First-principles data

Q: What does r2SCAN+rVV10//rev-vdW-DF2 give for H on hfac-precovered Ir(111) (1.9 hfac nm⁻²) (1.61 nm² cell, hfac: hexafluoroacetylacetonate) (remark: the same calculation in rev-vdW-DF2 missed its lab check on clean surfaces)?
A: The formation energy (against H2(g)) is -0.57 eV.